[HISS + transition-state theory with r2SCAN prefactors] interstitial H in amorphous InGaZnO4 of low density (4.75 g/cm³), 168-atom sample no. 4 (remark: a learned potential made the glass; the activation energy is too high, to judge by measurements): diffusion activation energy of the defect (charge state +1, 100–400 °C) = 1.50 eV, base-10 logarithm of the diffusivity prefactor D_0 in cm²/s in the +1 charge state, 100–400 °C = -1.8